a (001) superlattice of rutile TiO2 and SnO2, 1 and 1 cation planes in turn, stress-free, space group Cmm2, the ideal rutile cell's axes a ≤ b
functional: LDA
remark: not checked against measurements; the cell is polar, so this may be a frozen ferroelectric's response; undoped rutile TiO2 comes out much too soft
P$_{ionic}$ from formal oxidation states: 9.2 μC/cm²

gas-phase reaction WO2(NH2)2 → WO2(NH2) + NH2
functional: a collision-limit estimate on r2SCAN-D4//PBE0-D3(BJ)
remark: not checked against measurements
log10 of the upper-bound first-order rate constant (s⁻¹) in the high-pressure limit at 200 °C: -26.1
log10 of the upper-bound first-order rate constant (s⁻¹) in the high-pressure limit at 300 °C: -18.4
log10 of the upper-bound first-order rate constant (s⁻¹) in the high-pressure limit at 400 °C: -12.9